Computed values

compound & symmetry & case & functional & remark & result \\
\hline
rock-salt VN & Fm-3m & at 8 GPa & PBEsol & - & density of states within about 0.2 eV of the Fermi energy 0.765 states/eV per atom; mean Fermi velocity ⟨v$_F$⟩ 4.726 10⁵ m/s \\
La$_2$Co$_2$Ge & R$\bar{3}$m, rhombohedral & - & HSE06 & - & density of states within about 0.2 eV of the Fermi energy 0.703 states/eV per atom \\
B$_5$NAs$_2$Sb$_2$ & R3m, rhombohedral & - & HSE06 & - & density of states within about 0.2 eV of the Fermi energy 0.046 states/eV per atom \\
TiCr$_5$Ga$_2$ & P$\bar{4}$m2, tetragonal & +3% uniaxial strain parallel to [100] & HSE06 & - & density of states within about 0.2 eV of the Fermi energy 0.373 states/eV per atom \\
Sc5PdGa4 & P4/mmm & - & AM05 & - & density of states within about 0.2 eV of the Fermi energy 0.439 states/eV per atom \\
CoPtPd$_2$ & I$\bar{4}$m2, tetragonal & - & PBEsol & - & density of states within about 0.2 eV of the Fermi energy 1.159 states/eV per atom; mean Fermi velocity ⟨v$_F$⟩ 3.040 10⁵ m/s; spin polarization around the Fermi energy -43.29 %; modulus of rigidity (Hill average) 91.44 GPa; Hill-averaged Young's modulus 241.8 GPa; elastic stiffness constant C$_{11}$ 299.9 GPa \\
Zr$_2$Ti$_2$Au & Cmmm, orthorhombic & - & optB88-vdW & - & density of states within about 0.2 eV of the Fermi energy 1.127 states/eV per atom \\
epsilon-Fe2N-type W$_2$C & - & +0.8% uniaxial strain parallel to [0001] & HSE06 & - & density of states within about 0.2 eV of the Fermi energy 0.439 states/eV per atom \\
MoMnIr$_6$ & P$\bar{6}$m2, hexagonal & - & r2SCAN+rVV10 & not the ground state & density of states within about 0.2 eV of the Fermi energy 0.716 states/eV per atom; spin polarization around the Fermi energy 45.68 %; maximum site-projected spin moment 3.522 Bohr magnetons \\
HgSnSeTe & Amm2 & - & SOGGA11 & - & density of states within about 0.2 eV of the Fermi energy 0.399 states/eV per atom \\
Ag$_2$InSbSe$_4$ & I$\bar{4}$m2, tetragonal & - & r²SCAN & - & density of states within about 0.2 eV of the Fermi energy 0.233 states/eV per atom \\
Ti5Sn & Cmmm & - & PBEsol & doubtful: the average over energy may be far from the value at the Fermi level itself, and can even change the other way & density of states within about 0.2 eV of the Fermi energy 1.222 states/eV per atom \\
Sc4PtAu2Ga & R-3m & - & HSE06 & - & density of states within about 0.2 eV of the Fermi energy 0.477 states/eV per atom \\
Ti$_3$VRh$_4$ & I4/mmm, tetragonal & - & PBEsol & - & density of states within about 0.2 eV of the Fermi energy 1.157 states/eV per atom; spin polarization around the Fermi energy 5.94 %; modulus of rigidity (Hill average) 68.30 GPa; Hill-averaged Young's modulus 185.2 GPa; elastic stiffness constant C$_{11}$ 323.5 GPa; elastic stiffness constant C$_{12}$ 125.5 GPa \\
orthorhombic FeB$_4$ & - & biaxial ε$_∥$ = -3%, (001) plane & r²SCAN & - & density of states within about 0.2 eV of the Fermi energy 0.306 states/eV per atom; ΔE vs. the undeformed cell 29.81 meV per atom; direction-averaged in-plane stress σ$_{ip}$ (positive for tension) -23.31 GPa \\
MgCo$_2$BiO$_6$ & R3, rhombohedral & biaxial ε$_∥$ = -1%, (0001) plane & r²SCAN & - & density of states within about 0.2 eV of the Fermi energy 0.380 states/eV per atom; ΔE vs. the undeformed cell 2.461 meV per atom; direction-averaged in-plane stress σ$_{ip}$ (positive for tension) -3.770 GPa \\
Lu2SiSe & R-3m & on the lattice of Sc2SiSe & optB86b-vdW & - & density of states within about 0.2 eV of the Fermi energy 0.252 states/eV per atom; mean Fermi velocity ⟨v$_F$⟩ 5.251 10⁵ m/s \\
RuPd$_3$ & Pm$\bar{3}$m, cubic & cell parameters taken from FePd$_3$ & PBEsol & - & density of states within about 0.2 eV of the Fermi energy 1.500 states/eV per atom \\
MnFe$_2$MgN & P4/mmm, tetragonal & biaxial ε$_∥$ = -1%, (001) plane & SOGGA & - & density of states within about 0.2 eV of the Fermi energy 0.817 states/eV per atom; spin polarization around the Fermi energy -15.80 %; maximum site-projected spin moment 1.543 Bohr magnetons; magnetocrystalline anisotropy energy (MAE, easy axis positive) -0.025 meV per atom; magnetocrystalline anisotropy energy density (positive for an easy axis) -0.375 MJ/m³; μ$_{orb}$ of the most magnetic element 0.032 Bohr magnetons \\
Co4Pt5Cu & P4/mmm & +1% biaxial strain in the (001) plane & r²SCAN & - & density of states within about 0.2 eV of the Fermi energy 0.742 states/eV per atom; spin polarization around the Fermi energy -59.61 %; maximum site-projected spin moment 2.214 Bohr magnetons; μ$_{orb}$ of the most magnetic element 0.103 Bohr magnetons; ΔE vs. the undeformed cell 3.012 meV per atom; direction-averaged in-plane stress σ$_{ip}$ (positive for tension) 3.404 GPa \\
ScIrCoGe & F$\bar{4}$3m, cubic & at 15 GPa & SCAN+rVV10 & - & density of states within about 0.2 eV of the Fermi energy 0.262 states/eV per atom; mean Fermi velocity ⟨v$_F$⟩ 5.448 10⁵ m/s; spin polarization around the Fermi energy 85.94 %; maximum site-projected spin moment 1.283 Bohr magnetons \\
PtAg$_3$ & Pm$\bar{3}$m, cubic & shear strain of +1.2% between the [001] and [110] directions & r2SCAN+rVV10 & - & density of states within about 0.2 eV of the Fermi energy 0.257 states/eV per atom; mean Fermi velocity ⟨v$_F$⟩ 9.355 10⁵ m/s; ΔE vs. the undeformed cell 0.371 meV per atom; tangential stress 0.660 GPa \\
TiWPt$_2$Al$_4$ & Pmm2, orthorhombic & biaxial ε$_∥$ = -2%, (001) plane & rMS-RPBEl & - & density of states within about 0.2 eV of the Fermi energy 0.496 states/eV per atom \\
Zr$_4$PbSiN$_2$ & P2/m, monoclinic & cell parameters taken from Ti$_4$PbSiN$_2$ & rev-vdW-DF2 & - & density of states within about 0.2 eV of the Fermi energy 0.355 states/eV per atom \\